Within revTPSS, HfCdN₂ (R3̄m, No. 166) is found to have a volume of 12.7 Å³ per atom. Within SevenNet-l3i5+D3(BJ) (machine-learned potential), HfGa₂CdO₆ (P3̄m1, No. 164) is found to have a VRH shear modulus G of 53.47 GPa, a Hill-averaged Young's modulus of 144.8 GPa, an elastic stiffness c11 of 213.3 GPa, an elastic stiffness c12 of 113.0 GPa, an elastic stiffness c13 of 148.6 GPa and an elastic stiffness c33 of 269.4 GPa.